Calculated properties

We ran mBEEF on MgPb$_{4}$S$_{5}$ (space group R3m) and found that its volume is 32.2 Å³/atom. When YSc5WO12 (space group P1) is calculated with PET-MAD-S 1.6 (machine-learned potential), the volume is 11.7 Å³/atom.